First-principles data

crystal, space group, functional, energy of mixing from MgCd3SSe3 and MgCd3TeSe3 in the Cm structure [meV/atom]
ordered Mg0.25Cd0.75Te0.125S0.125Se0.75, P1, hybrid DFT (HSE06), 0.960